Computed values

According to r2SCAN, Ba2ZnSn intermetallic (space group Fm-3m, no. 225) has a DOS at the Fermi level of 0.030 per eV per atom.
At the r2SCAN level, Y3Ni4Ga4 (space group Immm) shows a DOS at the Fermi level of 0.60 per eV per atom.
According to r2SCAN, ZrTiN2 (space group I41/amd) has a DOS at the Fermi level of 0.41 per eV per atom.
According to r2SCAN, Hf4Ni15Al intermetallic (space group P4/mmm, no. 123) has a DOS at the Fermi level of 0.23 per eV per atom.
According to r2SCAN, YGeSb (space group Cmcm, no. 63) has a DOS at the Fermi level of 0.25 per eV per atom.
At the r2SCAN level, CaFe2Al3 (space group Cmcm) shows a DOS at the Fermi level of 0.42 per eV per atom.
According to r2SCAN, Y2Ni4Ge3Si (space group P-4m2, no. 115) has a DOS at the Fermi level of 0.52 per eV per atom.
According to r2SCAN, Rh3Si7 (space group Im-3m) has a DOS at the Fermi level of 0.019 per eV per atom.
At the r2SCAN level, Ni3Pt2Cu2 intermetallic (space group C2/m, no. 12) shows a DOS at the Fermi level of 0.93 per eV per atom.
According to r2SCAN, BaNi2Ga2 (space group P21/c) has a DOS at the Fermi level of 0.50 per eV per atom.
At the r2SCAN level, Ca2Pd4Ge3Bi (space group P-4m2, no. 115) shows a DOS at the Fermi level of 0.41 per eV per atom.
At the r2SCAN level, Ca2Zn3Ga4Al intermetallic (space group P-4m2, no. 115) shows a DOS at the Fermi level of 0.29 per eV per atom.